Simulation summary

Q: What does r²SCAN give for Cu<sub>5</sub>Sc<sub>4</sub>Y (P4/mmm, tetragonal)?
A: The reflectance (450 nm) is 30 %, the reflectance (550 nm) is 41 %, the reflectance (633 nm) is 46 % and the reflectance (650 nm) is 47 %.